{"compound": "rutile SnO2", "space_group": "P42/mnm", "system": "+0.8% biaxial strain in the (001) plane", "method": "r²SCAN", "unit-cell parameter a [angstrom]": 4.798, "length of lattice vector c [angstrom]": 3.184, "D_calc [g/cm³]": 6.830, "mean nearest-neighbor separation [angstrom]": 2.066, "minimum first-shell distance around Sn [angstrom]": 2.066, "maximum first-shell bond length around tin [angstrom]": 2.076, "observed": "unstrained SnO2 (P42/mnm): a = 4.74 Å, density 6.99 g/cm³"}